formula  system  theory  remark  mean surface M–(μ_4-OH) distance [angstrom]  mean Bader charge of surface μ_4-OH [e]
(100)-cut slab of B1-MgO (Fm-3m) with 8 cationic layers and vacuum on both sides  (2×2) surface cell of 35 Å², 4 HF adsorbed per side  r2SCAN+rVV10  not checked against measurements  2.12  -0.85